tetragonal intermetallic Y$_2$NiAuAl$_6$ (space group P4mm, #99) by r2SCAN -> real permittivity ε′ at 633 nm -1.5, ε$_2$ at 633 nm 24
La2CuAl7 (space group P4mm) by r2SCAN -> real permittivity ε′ at 633 nm -3.0, ε$_2$ at 633 nm 29